K$_3$BP$_2$(110) surface (C2/c, monoclinic) (12.3-Å-thick slab) was studied in r²SCAN, where its surface energy equals 0.27 J/m².
MgSnCoF$_6$(11$\bar{2}$0) surface (P312, trigonal) (8.0-Å-thick slab) was studied in HISS (remark: doubtful: it includes the strain energy of another functional's geometry), where its surface energy equals 0.37 J/m².
Within vdW-DF-cx, a neutral Si vacancy defect ($\mathrm{Vac_{Si}}$) in Ba$_3$Cu$_3$Si$_2$ (R$\bar{3}$m, rhombohedral) (32 atoms per supercell) is found to have a density of states within about 0.4 eV of the Fermi level of 0.499 states/eV per atom.
RuNi$_3$Cu$_2$(11$\bar{2}$0) surface (P3m1, trigonal) (3.8-Å-thick slab) was studied in HSE, where its net magnetic moment equals 0.72 μB per atom.
Ti$_2$Ta$_3$Si$_4$ (P2$_1$/c, monoclinic) was studied in r²SCAN, where its lattice constant a equals 6.732 Å, its lattice constant b equals 6.754 Å, its lattice constant c equals 6.538 Å, its density equals 8.890 g/cm³, its mean distance to the nearest neighbour equals 2.520 Å and its β of the conventional cell equals 109.3 °.
Within PET-OMat-S+D3(BJ) (machine-learned potential), a sheet of ScClI2 (C2/m) (1 layer) is found to have a formation energy of -1.79 eV per atom.
Within BLYP, Mg$_{14}$NiSn (Amm2, orthorhombic) is found to have a density of states within about 0.4 eV of the Fermi level of 0.402 states/eV per atom.
A neutral Sb-on-In antisite ($\mathrm{Sb_{In}}$) in In$_2$Al$_2$AsSb$_3$ (P$\bar{4}$m2, tetragonal) (32-atom cell, μ$_i$ = μ$_i$(pure element)) was studied in HSE (remark: doubtful: it includes the strain energy of another functional's geometry), where its formation energy equals 1.93 eV.
Within vdW-DF-cx, GaAl2PSb2 (Imm2) is found to have a mean electron effective mass of 0.18 electron masses.
Within r²SCAN, ordered TaAs$_{0.5}$P$_{0.5}$ (Cm, monoclinic) is found to have a density of 11.72 g/cm³, a mean distance to the nearest neighbour of 2.555 Å, a lattice constant a of 12.06 Å, a lattice constant b of 3.379 Å, a lattice constant c of 6.782 Å and a β of the conventional cell of 106.5 °.
Within HSE03, Sc3Hf4Zr4 (Immm) is found to have a density of states within about 0.4 eV of the Fermi level of 1.117 states/eV per atom.
The (11-20) surface of NaAcTe2 (R-3m) (7.1 Å film) was studied in GGA-PBEsol, where its surface energy equals 0.65 J/m².